First-principles data

compound & case & method & remark & E$_B$(Ni 2p3/2) (E$_F$ = 0, calibrated to one experimental line) [eV] \\
\hline
bare (010) surface of NiSi (space group Pnma, b < a and b < c) & surface Ni atom (bonded to 4 Si, and to I and Hf of the adsorbate; 0.3 Å above the adsorbate-free surface's top heavy atom) beside intact adsorbed HfI4, coverage 0.89 per nm² & r2SCAN ΔSCF on r2SCAN+rVV10 geometries & its lab check passed, but had no case like this; the thin slab distorts; the surface is metastable, as it has a lower form; partly dissociated, with a bond stretched by over 18%; its calibration, in a metal, may not carry over; at best metastable, as a reacted form is lower & 853.10 \\